rhombohedral In8NAs7 (space group R3, #146), strained +4.5% in shear between [1-100] and [0001] by optPBE-vdW -> strain energy E_s 3.692 meV per atom, shear stress σ_s 1.015 GPa
Sr3HfTiO7 (space group I4mm), +1.5% biaxial strain in the (110) plane by r2SCAN -> strain energy E_s 5.226 meV per atom, ⟨σ_∥⟩ (tension positive) 4.136 GPa
triclinic C4H5BrClN3 (space group P-1, #2), (001) in-plane biaxial strain of +1.5% by r2SCAN+rVV10 -> strain energy E_s 0.400 meV per atom, ⟨σ_∥⟩ (tension positive) 0.343 GPa
orthorhombic V2NiRu7Si6 (space group Fmm2, #42), (001) in-plane biaxial strain of -0.75% by MACE-MPA-0 (machine-learned potential) -> strain energy E_s 1.615 meV per atom, ⟨σ_∥⟩ (tension positive) -2.679 GPa
ScNi2Pt2Au (space group Imm2), +2.4% biaxial strain in the (001) plane by r2SCAN+rVV10 (remark: doubtful) -> strain energy E_s 14.30 meV per atom
trigonal In3Ag2Co2Sb3 (space group P3m1, #156), -1.2% axial strain in the [1-100] direction by PET-OMat-S (machine-learned potential) -> strain energy E_s 0.632 meV per atom, uniaxial stress σ (positive in tension) -0.716 GPa
orthorhombic FeIr2Co (space group Pmmn, #59), (001) in-plane biaxial strain of +2% by SevenNet-0 (machine-learned potential) -> strain energy E_s 9.356 meV per atom, ⟨σ_∥⟩ (tension positive) 5.792 GPa
stannite-type Cu2CdSnTe4, -1.5% axial strain in the [100] direction by r2SCAN -> strain energy E_s 0.760 meV per atom, uniaxial stress σ (positive in tension) -0.515 GPa